crystal	symmetry	functional	B0 [GPa]
Zr5Mn2O12	P-1	r2SCAN+U	173